[r²SCAN] MnP-type NiSi(010) / N-terminated rock-salt TiN(111) (7 atomic planes) / MnP-type NiSi(010) junction, listed from the bottom up, matched at 4:15:4 surface cells, strained by up to 3.7%, each crystal's close-packed rows turned from the last one's by 5° then 5° (remark: an idealized interface): net Bader charge per area of the lower NiSi = 9.4 e/nm², net Bader charge per area of the TiN = -18.8 e/nm², net Bader charge per area of the upper NiSi = 9.4 e/nm²
[r²SCAN] MnP-type NiSi(010) / 4 atomic planes of bcc Ta(110) / MnP-type NiSi(010) junction, listed from the bottom up, matched at 3:11:3 surface cells, strained by up to 1.1%, each crystal's close-packed rows turned from the last one's by 7° then 7° (remark: an idealized interface; a lower structure may exist): net Bader charge per area of the lower NiSi = -5.2 e/nm², net Bader charge per area of the Ta = 10.4 e/nm², net Bader charge per area of the upper NiSi = -5.2 e/nm²